Formula  Functional  Result
surface reaction CH3CH2CHCH2_ads → CH3CHCHCH2_ads + H_ads on single-crystal Ru(10-11)  harmonic transition-state theory on RPBE//rev-vdW-DF2  log10 of the forward rate constant in s⁻¹ (200 °C) 11.6; log10 of the forward rate constant in s⁻¹ (300 °C) 11.9; log10 of the forward rate constant in s⁻¹ (400 °C) 12.1; log10 of the backward rate constant in s⁻¹ (300 °C, per site at unit coverages) 7.8; log10 of the reaction probability per collision from the gas (300 °C) -1.8
surface reaction HCOO_ads → CO2_ads + H_ads on single-crystal Mo(110)  harmonic transition-state theory on RPBE//rev-vdW-DF2  log10 of the forward rate constant in s⁻¹ (200 °C) 8.7; log10 of the forward rate constant in s⁻¹ (300 °C) 9.5; log10 of the forward rate constant in s⁻¹ (400 °C) 10.1; log10 of the backward rate constant in s⁻¹ (300 °C, per site at unit coverages) 7.3